| Crystal | Space group | Case | measured | Functional | Result |
|---|---|---|---|---|---|
| trigonal GeSb4Te7 | - | +1% (0001) biaxial strain | - | rVV10 | strain normal to the (0001) plane -1.073 % |
| hexagonal SSn | P63mc | - | - | LDA | density of states within about 0.2 eV of the Fermi level 0.086 states/eV per atom |
| tetragonal O6PbSnZr2 | P4/mmm | - | - | vdW-DF-cx | calculated smallest direct gap 2.026 eV |
| monoclinic ordered W0.75Mo0.25STe | Pm | +2% strain applied along the [010] axis | - | LDA | volume 21.4 Å³/atom |
| layered perovskite Sr2RuO4 | I4/mmm | - | - | LAK | density of states within about 0.2 eV of the Fermi level 0.182 states/eV per atom; spin polarisation near the Fermi level -98.62 %; largest spin moment on one atom 1.396 μB |
| monoclinic Au2Ni5 | C2/m | -3% (001) biaxial strain | - | EAM (force field) | volume 12.4 Å³/atom |
| cubic Mn4Ni3Pd | Im-3m | - | - | AM05 | density of states within about 0.4 eV of the Fermi level 0.811 states/eV per atom; largest spin moment on one atom 3.248 μB |
| orthorhombic CN3Nb4 | Cmmm | - | - | vdW-DF | density of states within about 0.2 eV of the Fermi level 0.432 states/eV per atom |
| LaLuO3 | P3m1 | +1.5% uniaxial strain along [11-20], other dimensions held | unstrained LaLuO3 (perovskite, Pnma): optical gap 5.6 eV | LDA | calculated band gap 3.94 eV |
| Mg7ZnO8 | Cmmm | - | - | PBEsol | lattice constant a 5.964 Å; lattice constant b 8.438 Å; lattice constant c 5.964 Å; density 4.022 g/cm³; mean distance to the nearest neighbour 2.096 Å |
| K2Pb2Si2O7 | P-3 | - | - | PBE | calculated smallest direct gap 3.293 eV |
| tetragonal ordered MgS0.5Se0.5 | P-4m2 | +1.2% (001) biaxial strain | - | PBE | lowest optical phonon at the zone centre (negative if imaginary) 105.7 cm⁻¹; mean electronic relative permittivity 4.349; long-wavelength refractive index (mean over directions) 2.085; birefringence (extraordinary less ordinary index) -0.002 |